Calculated properties

- rhombohedral La₂Mg₁₇ (space group #166): GGA-PBEsol bulk modulus 39 GPa
- orthorhombic LiIrAu (space group #74): PET-OMat-S (machine-learned potential) bulk modulus 110 GPa